According to ωB97X-D3(BJ), gaseous AlCl3(SMe2) (name: trichloro(dimethyl sulfide)aluminium) has an Al partial atomic charge (Hirshfeld) of 0.35 e, a q_Hirshfeld per Cl atom of -0.24 e and a Hirshfeld charge on the dimethyl sulfide ligand of 0.36 e.
According to ωB97X-D3(BJ), gaseous AlHEt⁺ (singlet, cation of: ethylhydridoaluminium) has an Al partial atomic charge (Hirshfeld) of 0.99 e, a Hirshfeld partial charge on the terminal hydrogen bound to the central aluminum of -0.06 e and a Hirshfeld charge on the ethyl group of 0.07 e.
According to ωB97X-D3(BJ), gaseous AlCl3(CO)⁺ (doublet, cation of: carbonyltrichloroaluminium) has an Al partial atomic charge (Hirshfeld) of 0.54 e, a minimum Hirshfeld charge on a single Cl atom of -0.08 e, a Hirshfeld charge of the most positive chlorine atom of 0.11 e, a carbonyl ligand Hirshfeld charge q(CO) of 0.32 e, a Hirshfeld spin population ρ_spin(Al) of 0.01 and a lowest Hirshfeld spin population on a single Cl atom of 0.00.
According to ωB97X-D3(BJ), gaseous AlEt⁺ (doublet, cation of: ethylaluminium) has an Al partial atomic charge (Hirshfeld) of 0.81 e, a Hirshfeld charge on the ethyl group of 0.19 e, a Hirshfeld spin population ρ_spin(Al) of 0.57 and a spin population (Hirshfeld) of the ethyl fragment of 0.43.
At the ωB97X-D3(BJ) level, gaseous AlMe3(OH2)⁻ (doublet, anion of: aquatrimethylaluminium) (remark: more diffuse functions might bind the anion more) shows an Al partial atomic charge (Hirshfeld) of 0.07 e, a least positive Hirshfeld group charge among the methyl ligands of -0.34 e, a highest Hirshfeld charge on any one methyl ligand of -0.32 e, a Hirshfeld charge on the aqua ligand of -0.07 e, a Hirshfeld spin population ρ_spin(Al) of 0.44 and a minimum Hirshfeld spin population on a single methyl ligand of 0.03.
According to ωB97X-D3(BJ), gaseous AlMe2(OiPr) (name: isopropoxodimethylaluminium (DMAI)) has an Al partial atomic charge (Hirshfeld) of 0.61 e, a sum of Hirshfeld atomic charges within each CH3 ligand of -0.18 e and a Hirshfeld charge q(OiPr) of -0.25 e.
At the ωB97X-D3(BJ) level, gaseous AlMe2(OH2)⁺ (singlet, cation of: aquadimethylaluminium) shows an Al partial atomic charge (Hirshfeld) of 0.75 e, a sum of Hirshfeld atomic charges within each CH3 ligand of -0.07 e and a Hirshfeld charge on the aqua ligand of 0.40 e.
According to ωB97X-D3(BJ), gaseous AlCl(NHMe)⁺ (singlet, cation of: chloro(methylamido)aluminium) has an Al partial atomic charge (Hirshfeld) of 0.97 e, a Cl partial atomic charge (Hirshfeld) of -0.01 e and a Hirshfeld charge on the methylamido ligand of 0.04 e.
At the ωB97X-D3(BJ) level, gaseous AlMe2(acac) (name: (acetylacetonato)dimethylaluminium) shows an Al partial atomic charge (Hirshfeld) of 0.50 e, a sum of Hirshfeld atomic charges within each CH3 ligand of -0.23 e and a sum of Hirshfeld atomic charges over the acetylacetonate ligand of -0.06 e.
At the ωB97X-D3(BJ) level, gaseous AlCl2(NMe2)⁻ (doublet, anion of: dichloro(dimethylamido)aluminium) shows an Al partial atomic charge (Hirshfeld) of 0.13 e, a q_Hirshfeld per Cl atom of -0.36 e, a q_Hirshfeld(NMe2) of -0.41 e, a Hirshfeld spin population ρ_spin(Al) of 0.74, a Hirshfeld spin population per Cl atom of 0.08 and a Hirshfeld spin pop. on NMe2 of 0.11.
At the ωB97X-D3(BJ) level, gaseous Al(acac) (name: (acetylacetonato)aluminium) shows an Al partial atomic charge (Hirshfeld) of 0.11 e and a sum of Hirshfeld atomic charges over the acetylacetonate ligand of -0.11 e.
According to ωB97X-D3(BJ), gaseous Al(tBu)Cl2 (name: (tert-butyl)dichloroaluminium) has an Al partial atomic charge (Hirshfeld) of 0.53 e, a tBu group charge (Hirshfeld) of -0.11 e and a q_Hirshfeld per Cl atom of -0.21 e.